DFT results

[LDA + Kubo-Greenwood on PBEsol geometries] AlRu (space group Pm-3m, No. 221), titanium atoms randomly occupying aluminum lattice sites, 6.1 defects per 100 lattice sites, i.e. 12% of the Al sublattice, static lattice, directionally averaged: ρ_res = 19.1 μΩ-cm, concentration-normalised residual resistivity of the defects = 3.1 μΩ cm per % of sites